At the MACE-MPA-0 (machine-learned potential) level, HfSnO₄ [C2/c] (+0.75% biaxial strain in the (100) plane) shows a strain energy per atom of 1.439 meV/atom and a half-trace of the in-plane stress tensor (compression negative) of 2.633 GPa.
At the SevenNet-0 (machine-learned potential) level, Mg3NSb [Pm-3m] (-0.8% biaxial strain in the (001) plane) shows a strain energy per atom of 0.801 meV/atom and a half-trace of the in-plane stress tensor (compression negative) of -0.961 GPa.
According to DFT-PBEsol, GaNbO4 [F-43m] (+1.5% uniaxial strain along [110]) has a strain energy per atom of 0.891 meV/atom and a longitudinal stress in uniaxial tension (+) or compression (−) of 0.771 GPa.
At the WC level, MgCd5S6 [Cm] (-3.6% biaxial strain in the (010) plane, other dimensions held) shows a strain energy per atom of 29.08 meV/atom and a half-trace of the in-plane stress tensor (compression negative) of -5.603 GPa.
At the DFT-r2SCAN level, C40 CrSi₂ [P6₂22] (-1% biaxial strain in the (0001) plane) shows a strain energy per atom of 3.500 meV/atom and a half-trace of the in-plane stress tensor (compression negative) of -4.950 GPa.
At the DFT-PBEsol level, B4PAsSb2 [I-42m] (-1.5% biaxial strain in the (001) plane) shows a strain energy per atom of 5.835 meV/atom and a half-trace of the in-plane stress tensor (compression negative) of -4.234 GPa.
According to PET-OMAD-S+D3(BJ) (machine-learned potential), KIrS2 [R3m] (-1.5% uniaxial strain along [0001]) has a strain energy per atom of 1.162 meV/atom and a longitudinal stress in uniaxial tension (+) or compression (−) of -1.313 GPa.
According to TM, TiSi₂C₃ [P3m1] (-2% uniaxial strain along [0001]) has a strain energy per atom of 5.624 meV/atom and a longitudinal stress in uniaxial tension (+) or compression (−) of -7.951 GPa.
At the PET-OMat-S+D3(BJ) (machine-learned potential) level, ordered In₀.₅Ga₀.₅Te [P3m1] (+2.4% biaxial strain in the (0001) plane, other dimensions held) shows a strain energy per atom of 8.817 meV/atom and a half-trace of the in-plane stress tensor (compression negative) of 1.716 GPa.
According to DFT-r2SCAN, SnSi5C6 [P3m1] (-2.4% biaxial strain in the (0001) plane, other dimensions held) has a strain energy per atom of 23.88 meV/atom and a half-trace of the in-plane stress tensor (compression negative) of -14.82 GPa.
At the GFN1-xTB (tight binding) level, B₃NP₂ [Imm2] (+3% uniaxial strain along [010]) shows a strain energy per atom of 11.68 meV/atom and a longitudinal stress in uniaxial tension (+) or compression (−) of 12.47 GPa.
At the PET-MAD-S 1.6 (machine-learned potential) level, RaAuSeF [P4/nmm] (-1.5% biaxial strain in the (110) plane, other dimensions held) shows a strain energy per atom of 3.823 meV/atom and a half-trace of the in-plane stress tensor (compression negative) of -1.729 GPa.
According to PET-MAD-S 1.6 (machine-learned potential), B₇NP₆ [I-4m2] (-1.2% uniaxial strain along [001]) has a strain energy per atom of 1.705 meV/atom and a longitudinal stress in uniaxial tension (+) or compression (−) of -4.069 GPa.
According to DFT-PBEsol, GaAl3BAs5 [R3m] (+0.75% biaxial strain in the (0001) plane) has a strain energy per atom of 1.174 meV/atom and a half-trace of the in-plane stress tensor (compression negative) of 1.183 GPa.
According to DFT-r2SCAN, ordered In₀.₂₅Al₀.₇₅P₀.₂₅Sb₀.₇₅ [R3m] (-3% uniaxial strain along [11-20], other dimensions held) has a strain energy per atom of 9.000 meV/atom and a longitudinal stress in uniaxial tension (+) or compression (−) of -3.458 GPa.
At the SevenNet-l3i5 (machine-learned potential) level, BaV2PdO8 [P-3] (+2% biaxial strain in the (11-20) plane) shows a strain energy per atom of 2.777 meV/atom and a half-trace of the in-plane stress tensor (compression negative) of 1.391 GPa.